Simulation summary

TaSe2 (R-3m); HSE06+D3(BJ); calculated band gap: 0.00 eV; vs measured: TaSe2 (phase not stated): band gap = 0 eV (a metal, no gap)
K2Po (I4/mmm); HSE; calculated band gap: 2.32 eV
Hf2GeTiO8 (Cmm2); GGA-PBEsol; calculated band gap: 2.13 eV
SrMgSi3 (I-4m2), constrained to the SrMgAl3 lattice; HSE; calculated band gap: 0.00 eV
Li3Lu2ScSe6 (P-31m); GGA-PBEsol; calculated band gap: 1.14 eV
In2GaPSb2 (P3m1); HSE; calculated band gap: 0.00 eV
KCaSb (P63/mmc), on the lattice of KSrSb; PBE0-1/3; calculated band gap: 1.84 eV
AlInO2Cl2 (Pmm2); HSE06+D3(BJ); calculated band gap: 4.97 eV